First-principles data

CoRh4Ni2Cu (space group P4mm, No. 99) | DFT-HSE06 (remark: doubtful) | enthalpy of formation: -0.06 eV per atom
NiCo3B2 (space group Fmm2, No. 42) | PET-OMat-S (machine-learned potential) | enthalpy of formation: -0.25 eV per atom
Na2TlPO4 (space group I-42m) | DFT-PBEsol | enthalpy of formation: -2.00 eV per atom
LiVO3 (space group R-3, No. 148) | DFT-r2SCAN | enthalpy of formation: -2.57 eV per atom
TaMoS2Se2 (space group R3m, No. 160) | HSE06+D3(BJ) (remark: doubtful: it includes the strain energy of another functional's geometry) | enthalpy of formation: -0.97 eV per atom
SnGeSi4 (space group Cm, No. 8) | RPA@r2SCAN | enthalpy of formation: 0.05 eV per atom
C2H7ClN4O4Se (space group P-1) | r2SCAN+D3(BJ) | enthalpy of formation: -0.25 eV per atom
Ta2MoOs (space group Fm-3m, No. 225) | DFT-HSE06 | enthalpy of formation: -0.55 eV per atom
MgAgInSe2S (space group P1, No. 1), P1 configuration, 50% heteroatomic pairs | DFT-HSE06 | enthalpy of formation: -0.84 eV per atom
TiNbGe2Si2 (space group F222, No. 22) | r2SCAN+SOC | enthalpy of formation: -0.42 eV per atom
ScSiGe (space group Cmcm) | DFT-PBEsol | enthalpy of formation: -0.52 eV per atom
Sc4BiS3 (space group I4/mmm, No. 139) | MACE-MPA-0 (machine-learned potential) | enthalpy of formation: -1.43 eV per atom
La3Sn4Ge2 (space group C2/m) | OFR2 (remark: doubtful: it includes the strain energy of another functional's geometry) | enthalpy of formation: -0.64 eV per atom
Mg2Sn5S5Se2 (space group R3m, No. 160) | DFT-HSE06 (remark: doubtful: it includes the strain energy of another functional's geometry) | enthalpy of formation: -0.64 eV per atom
Cs2PdHg2Cl8 (space group C2/m, No. 12) | rVV10 | enthalpy of formation: -1.24 eV per atom
Sc5Pt4In (space group P4/mmm, No. 123) | MS-B86bl | enthalpy of formation: -1.10 eV per atom